Calculations on an O atom (bonded to 2 In, 1 Ga and 1 Zn; 2.60 Å from the defect) at interstitial H (charge +1; as a hydroxyl; nearest metals Zn at 2.3 Å, In at 2.7 Å, In at 2.7 Å, In at 2.8 Å and Zn at 3.0 Å) in InGaZnO4 (amorphous, quench rate = 3 K/ps) with r2SCAN (remark: not checked against measurements; a learned potential made the glass; without the cell's charged background, about 0.2 eV higher per unit of positive charge; with the core hole its sign may differ) yield an O 1s BE shift (initial state only) vs. mean O BE of the defect-free film of 0.68 eV and an initial-state O 1s core-level binding energy shift relative to the same atom in the defect-free structure of -0.01 eV.